| formula | symmetry | case | method | maximum first-shell C–neighbour separation r_max [angstrom] | lattice strain Δd/d_0 of the (100) planes [%] |
|---|---|---|---|---|---|
| C6Br6 | P21/c | +0.75% equibiaxial strain in (100) | HSE06+D3 | 1.398 | -0.534 |